First-principles data

orthorhombic WTa2Mo3 (space group #35); WC; atomic volume 16.2 A^3/atom
cubic SrAlF6 (space group #225), +1.2% biaxial strain parallel to (001); r2SCAN meta-GGA; electronic density of states near the Fermi level (within about 0.2 eV) 1.704 states/eV per atom; strain energy per atom 2.262 meV atom⁻¹; mean in-plane stress σ_∥ (positive = tensile) 1.494 GPa
Au3GeBi2 (space group I4/mmm); OFR2; atomic volume 22.9 A^3/atom
cubic Ta3Ni (space group #223), at the lattice parameters of Ta3Pd; MACE-MPA-0 (machine-learned potential); min. optical phonon freq. at Γ (imag. as negative) 73.66 1/cm